Computed values

Compound	Space group	Functional	Remark	Energy relative to the composition-weighted average of Ti3CoRh2 and Ti3CuRh2 in their P4/mmm forms [meV/atom]
Ti6CoCuRh4	I4/mmm	LDA (VWN)	doubtful: it includes the strain energy of another functional's geometry	10.02